DFT results

monoclinic HfO₂ (space group P2₁/c, no. 14), Sn_Hf-V_O pair, 3-fold Hf-coordinated O site, mean distance 2.08 Å, total magnetic moment 0 μB for q = +2 and 1 μB for q = +1, metastable configuration for q = +1 by r2SCAN + one-dimensional multiphonon theory with HSE06 coupling (remark: one charge is never the lowest (negative U); near or past the s-wave limit, so it only shows fast capture; such values missed their lab check badly, and real capture can be far faster) -> direct NMP electron capture cross section, 300 K, charge state +2 1.5e-13 cm²
4H-SiC, Rh_Si center, hexagonal Si site, spin moment 1 μB in charge state 0 and 2 μB in charge state -1 by HISS + one-dimensional multiphonon theory with HSE06 coupling (remark: from an extrapolated curve; other routes probably dominate; such values missed their lab check badly, and real capture can be far faster) -> direct NMP electron capture cross section, 300 K, charge state 0 7.8e-19 cm²
hexagonal GaN, Sb_Ga center, net spin moment: 1 μB for charge +1, 0 μB for charge 0 by HISS + one-dimensional multiphonon theory with HSE06 coupling (remark: one vibration describes it poorly; near or past the s-wave limit, so it only shows fast capture; such values missed their lab check badly, and real capture can be far faster) -> direct NMP electron capture cross section, 300 K, charge state +1 5.9e-12 cm²
diamond cubic Si, Wᵢ center, net spin moment: 1 μB for charge +1, 0 μB for charge 0 by r2SCAN + one-dimensional multiphonon theory with HSE06 coupling (remark: the carrier changes its orbital on the way; from an extrapolated curve; other routes probably dominate; such values missed their lab check badly, and real capture can be far faster) -> direct multiphonon hole capture cross-section at 300 K, charge state 0 2.6e-15 cm²
β-Si₃N₄, Si_N-V_N pair, first N site 3-coordinate by Si, mean 1.73 Å, second N site 3-coordinate by Si, mean 1.74 Å, spin-only moments 0 μB (charge 0) and 1 μB (charge -1), charge -1 in a higher-lying local minimum by HSE06 + one-dimensional multiphonon theory (remark: one charge is never the lowest (negative U); depends on where the coupling is taken; such values missed their lab check badly, and real capture can be far faster) -> direct NMP electron capture cross section, 300 K, charge state 0 3.6e-21 cm², direct NMP electron capture cross section, 150 K, charge state 0 2.3e-21 cm², direct NMP electron capture cross section, 450 K, charge state 0 7.5e-21 cm², direct multiphonon electron capture coefficient at 300 K for the defect in charge state 0 4.9e-14 cm³/s, local Arrhenius activation energy of the electron-capture cross-section σn at about 300 K, trap charge 0 before capture 0.03 eV